TiWC [P3m1, no. 156], Hf replacing Ti, 1 in 9; DFT (PBEsol); substitution energy: 0.30 eV
TiSi [Cmmm, no. 65], Zr replacing Ti, 1 in 16; PET-OMAD-S (machine-learned potential); substitution energy: 0.17 eV
Cs4Au7Sn2 [R-3m], Li substituting for Au (6-fold site), 1 in 14; DFT (PBE) (remark: doubtful: it includes the strain energy of another functional's geometry); substitution energy: -0.28 eV
GeSi7 [R3m], Sb substituting for Ge, 1 in 4; DFT (PBEsol) (remark: doubtful: it includes the strain energy of another functional's geometry); substitution energy: 0.86 eV
HfOs2 [P63/mmc], Zr substituting for Hf, 1 in 12; DFT (r2SCAN); substitution energy: -0.01 eV
chalcopyrite BeGeP2, B replacing Be, 1 in 8; DFT (PBEsol); substitution energy: 1.15 eV
ZnAl2 [P-3m1], Ni substituting for Zn, under -3% of biaxial strain in the (0001) plane ({111} on the underlying cubic axes), 1 in 9; PET-OMat-S (machine-learned potential); substitution energy: -0.77 eV
BaPbSn2O6 [I-42m], Sc substituting for Sn, 1 in 6; PET-OMat-S (machine-learned potential); substitution energy: -3.86 eV
Zr2Ta5C7 [C2/m], B substituting for C (site 3 of 4), 1 in 21; DFT (r2SCAN); substitution energy: 0.03 eV
CeCo2Si2 [I4/mmm, no. 139], Ba replacing Ce, 1 in 5; DFT (r2SCAN); substitution energy: 2.77 eV
B27-TiB, P replacing B, 1 in 16; DFT (r2SCAN); substitution energy: -0.63 eV
Pt3PdSi4 [Pm, no. 6], Ge replacing Si (site 3 of 4), 1 in 16; DFT (PBEsol); substitution energy: 0.45 eV
Li4TiO4 [Cmcm, no. 63], Sc replacing Ti, 1 in 4; DFT (PBE); substitution energy: 2.87 eV
ZnSiN2 [R3m], Ge substituting for Si, 1 in 7; PET-MAD-S 1.6 (machine-learned potential); substitution energy: 1.99 eV
beta-Si3N4 [P63/m], O substituting for N (site 2 of 2), 1 in 16; DFT (LDA) (remark: doubtful: it includes the strain energy of another functional's geometry); substitution energy: 1.30 eV
3R-GaSe, Bi replacing Se (site 1 of 2), under +2% of biaxial strain in the (0001) plane, 1 in 14; vdW-DF (remark: doubtful: it includes the strain energy of another functional's geometry); substitution energy: 2.36 eV
GeSi2N4 [Cc, no. 9], C replacing N (site 4 of 4), 1 in 16; MACE-MPA-0+D3(BJ) (machine-learned potential); substitution energy: 2.52 eV
NbWAlC [P-6m2, no. 187], B replacing C, 1 in 8; DFT (PBE); substitution energy: -0.22 eV
orthorhombic ZnSb, Te replacing Sb, 1 in 16; DFT (PBEsol); substitution energy: 0.19 eV
Ge2Sb2Te5 [Cm, no. 8], Bi replacing Sb (site 1 of 2), 1 in 8; rev-vdW-DF2 (remark: doubtful: it includes the strain energy of another functional's geometry); substitution energy: -0.22 eV
W4MoN5 [P-6m2, no. 187], O replacing N (site 1 of 3), 1 in 20; DFT (r2SCAN) (remark: doubtful: the cells may differ in a second way, such as a distortion that only some of them made, so their differences needn't come from the stated change); substitution energy: -0.21 eV
ScInO3 [R3c, no. 161], Zn replacing In, 1 in 8; DFT (PBEsol); substitution energy: 2.54 eV
HfZrTi2O8 [Imm2, no. 44], Nb replacing Ti (site 1 of 2), 1 in 6; PET-OMat-S (machine-learned potential); substitution energy: 1.24 eV
Ti2CN [R-3m, no. 166], B replacing N, 1 in 7; DFT (PBEsol); substitution energy: 2.90 eV
Hf2ZrTiSi4 [Pm, no. 6], Bi replacing Si (site 1 of 4), 1 in 16; MACE-MPA-0 (machine-learned potential); substitution energy: 3.10 eV
demicheleite-(I) (BiSI) [Pnma, no. 62], Te replacing I, 1 in 8; rev-vdW-DF2; substitution energy: 1.87 eV
Hf2ZrTi2N5 [C2/m, no. 12], Sn replacing Ti, 1 in 6; PET-MAD-S 1.6 (machine-learned potential); substitution energy: 5.66 eV
Zn2HgSeTe2 [I-4m2, no. 119], Li replacing Hg, 1 in 5; PBE+D3(BJ); substitution energy: -1.02 eV
MoSeTe [P-6m2], As substituting for Se, 1 in 8; revPBE (remark: doubtful: it includes the strain energy of another functional's geometry); substitution energy: 1.16 eV
Sb2SeTe2 [P1, no. 1], Br replacing Te (site 2 of 4), 1 in 12; PBE+D3(BJ) (remark: doubtful); substitution energy: -0.41 eV
PdCuSi2Ge2 [R3m, no. 160], In replacing Si (10-fold site), 1 in 8; DFT (r2SCAN); substitution energy: -0.49 eV
Mg2Cd3Te5 [Cm], Hg substituting for Cd (site 2 of 3), 1 in 9; DFT (PBEsol); substitution energy: 0.51 eV